Ruddlesden–Popper Sn2Ba3O7 | r²SCAN | density ρ: 6.81 g/cm3 | decomposition energy (negative if stable): -1 meV/atom | atomization energy per atom: 5.26 eV atom⁻¹
CdSr2As2 [Cmc21] | r²SCAN | enthalpy of formation: -1.2 eV atom⁻¹
MgTi4C3 [R-3m] | r²SCAN | volume: 13 A^3/atom
chalcopyrite AlCuSe2 [I-42d], donors: 5, acceptors: 5, bias: 0.3, share: 33 | HSE06's form (at 33% exact exchange) with spin-orbit coupling | calculated difference between the lowest direct and fundamental band gaps (E_dir − E_g): 0.00 eV | DOS effective mass of electrons in the n region: 0.19 mₑ
Sb8Se3(0001) [R-3m] | r²SCAN+rVV10 | specific surface energy: 0.2 J m⁻²
ZrO2 [Pca21] | HSE06 | calculated E_gap: 5.5 eV [experiment: ZrO2 (phase not stated): band gap = 5.8 eV (indirect)]
W4SrO12 [Im-3m] | r²SCAN+rVV10 | MFP below which phonons contribute 50% of κ_lat at 300 K (r²SCAN, BTE): 30.5 nm | four-phonon scattering rate of heat-carrying phonons normalized to their total rate at 300 K (Boltzmann equation, r2SCAN functional): 7.8 %
Zr7N8 [P-1] | r²SCAN, with independent particles | k_film(365 nm): 0.72 | index of refraction of the film at 365 nm: 2.32
Ti3In2 [R-3m] | r²SCAN (remark: the magnetic order is undecided) | magnetic moment per atom: 0.0 Bohr magnetons per atom
NbSb3O8 [Pc] | r²SCAN+rVV10 | enthalpy of formation: -2.0 eV atom⁻¹
KSi [I41/acd] | derived from AMSET without the carriers' screening of phonons (r²SCAN's bands fitted to HSE06's, with spin-orbit coupling), and from the phonons' Boltzmann equation (r²SCAN) | peak p-type ZT at 600 K with the lattice thermal conductivity scaled from 300 K: 0.162
La4SrSi3O13(10-11) [P63] | r²SCAN | specific surface energy: 1.2 J m⁻²
zircon-type CrLuO4 | r²SCAN+U with the gap of HSE06, with independent particles | k_film(193 nm): 0.72 | index of refraction of the film at 193 nm: 2.57
RbZnSO4Cl [P21/c] | perturbation theory (r²SCAN) | ε_∞ used in AMSET: 2.4
CuNpSe2 [P21/c] | r²SCAN with independent particles and HSE06's gap | variation of the optical absorption onset with polarisation: 0.11 eV | ion-clamped dielectric constant within the independent-particle approximation (IPA): 10.03 | maximum theoretical power conversion efficiency (PCE) of a solar absorber layer 30 nm thick: 13.4 % | α at λ = 589 nm: 20.99 per μm
Mo2VO6 [Pmn21], gap: HSE06, wavelength: 365, period: 100, width: 30, height: 150 | Meep, on r²SCAN+U | extinction ratio of the wire grid at 365 nm: 6.3 dB | WGP transmittance at 365 nm: 83 %
ordered Mg0.25Zn0.75O [Pmn21], carriers: both | HSE06 with spin-orbit coupling where it matters, averaged at 300 K, over all directions | average effective mass of holes with the HSE06 hybrid functional: 2.50 mₑ
AgCd2GaS4 [Pmn21], (110) surface | r²SCAN+rVV10 | E_vac − E_VBM: 6.1 eV
MoSc2O6 [P321] | PBE0 (remark: without LO-TO splitting) | highest optical phonon frequency at Γ: 845 cm⁻¹
inverse perovskite InTi3C | r²SCAN | r2SCAN plasma frequency: 2.88 eV | 300 K resistivity of 8-nm-wide square nanowires calculated with the r²SCAN functional: 65.4 μΩ cm | phonon contribution to the resistivity at 77 K (Ziman formula, r2SCAN meta-GGA): 5.21 μΩ cm | Drude relaxation time at 300 K (r2SCAN): 13.7 fs | r2SCAN phonon-limited TCR at 300 K: 0.389 % per K | resistivity anisotropy ρ_max/ρ_min (r2SCAN): 1.00
Ti2BaO5 [C2] | MPB, on r²SCAN with the gap of HSE06 | shortest wavelength with anomalous dispersion in a waveguide: 623 nm
AlCdSbTe [R3m] | Boltzmann equation in r²SCAN | coherence fraction κ_C/(κ_P + κ_C) at 300 K from r2SCAN BTE calculations: 0.55 % | max/min LTC anisotropy at 300 K (DFT-r2SCAN + BTE): 1.39 | smallest principal value of the lattice thermal conductivity tensor at 300 K from the Boltzmann transport equation with r²SCAN: 7.01 W m⁻¹ K⁻¹ | r2SCAN BTE mode-averaged phonon linewidth normalized by frequency at 300 K: 0.86 % | Tr(κ_L)/3 (r2SCAN, T = 300 K): 8.8 W m⁻¹ K⁻¹
BaAg3Al2 [P6/mmm] | r²SCAN+rVV10 | shear elastic modulus: 13 GPa | E: 36 GPa
Ti2AlSi3 [Amm2] | PBEsol | density ρ: 4.00 g/cm3 | decomposition energy (negative if stable): 4 meV/atom | Fermi-level density of states: 0.35 per eV per atom
AlInO3 [P63/mmc], carriers: holes, level: amset, length: 16, thickness: 5, oxide: 1, gates: 2, supply: 0.7, off: -8 | r²SCAN | subthreshold swing (SS) of the p-channel transistor: 72 mV per decade | DIBL (p-type device): 61 mV/V | hole drift mobility along the source–drain axis: 24.7 cm2/V·s | Fröhlich scattering rate of holes in the channel: 54.6 per ps
B1 CdS | HSE06 | magnetic moment per atom: 0.0 Bohr magnetons per atom
Al2Hf [Fd-3m] | r²SCAN | bulk modulus: 128 GPa
Zn3Cu2Sb4O16 [P1] | r²SCAN+U | enthalpy of formation: -1.3 eV atom⁻¹
In5As3S3 [Pmm2] | r²SCAN | enthalpy of formation: -0.5 eV atom⁻¹
ZnBaO2 [P3121] | r²SCAN | electronic part of the relative permittivity at the r²SCAN level: 3.87
sulvanite-type TaCu3Te4 | perturbation theory (r²SCAN) | ε_∞ used in AMSET: 8.8
Mg2Ni3Sn2 [R3m] | r²SCAN+rVV10, with independent particles | k_film(248 nm): 1.98 | index of refraction of the film at 248 nm: 2.09